monoclinic TiSnS4 [#10], two-dimensional crystal, 2 layers by vdW-DF (remark: doubtful: so small a gap may close between the k-points) → calculated band-gap energy 0.03 eV
orthorhombic NiSi [#59], Cu_Ni defect, 1 in 16 by r2SCAN → electronic DOS in a window of about ±0.4 eV centered on the Fermi energy 0.291 states/eV per atom